- partially F-terminated AlN(0001) (three F to every four top Al atoms), surface Al atom (bonded to 3 N and F; 1.8 Å below the adsorbate-free surface's top heavy atom) beside intact adsorbed acetic acid, surface concentration Γ = 1.00 nm⁻²: r2SCAN ΔSCF on r2SCAN+rVV10 geometries (remark: its lab check passed, but had no case like this; the slab has an unscreened polarization field; the slab's own field lowers the top's lines by roughly 0.55 eV against the substrate's; a bond of the surface opens) Al 2p3/2 CLS relative to the substrate component 0.89 eV, initial-state Al 2p3/2 chemical shift referenced to the substrate signal 0.60 eV
- am-Al₂O₃ with a surface F concentration of 7.2 at./nm², surface Al atom (bonded to F and 4 O, and to Cl of the adsorbate; 1.9 Å below the adsorbate-free surface's top heavy atom) beside intact adsorbed Cl2, surface concentration Γ = 0.90 nm⁻²: r2SCAN ΔSCF on r2SCAN+rVV10 geometries (remark: its lab check passed, but had no case like this; one small patch, and a learned potential made the glass; the surface is metastable, as it has a lower form) Al 2p3/2 CLS relative to the substrate component 0.76 eV, initial-state Al 2p3/2 chemical shift referenced to the substrate signal 0.67 eV, Al 2p3/2 final-state shift vs. the substrate line 0.09 eV